compound & symmetry & case & method & result \\
\hline
Zr2Co6Cu6P7 & Pm & C substituting for P (site 6 of 7), 7.14% C & PBE & average DOS within approximately ±0.4 eV of the Fermi level 0.547 states/eV per atom; DOS spin polarization near EF -1.91 %; net spin magnetic moment per cell 3.026 μB; largest local magnetic moment (spin contribution) 0.530 μB \\
Si2CGe & No. 160 & - & PBE+D3(BJ) & average DOS within approximately ±0.2 eV of the Fermi level 0.230 states/eV per atom; avg. Fermi velocity vF 8.417 10⁵ m/s \\